First-principles data

r2SCAN+rVV10 run on bare (110) face of InP, reaction Te(C2H5)2(g) → TeC2H5* + C2H5* (dissociative adsorption; TeC2H5 goes to the In atom and C2H5 to the P atom) at two bonded surface atoms (bare In and bare P), 1.47 nm² cell (remark: charges from the smooth valence density) finished: QTAIM charge on the reacting P atom at the transition state = -0.77 e, QTAIM charge on the reacting In atom at the transition state = 0.85 e, QTAIM charge on the reacting Te atom at the transition state = 0.00 e, QTAIM charge on the reacting C atom at the transition state = -0.10 e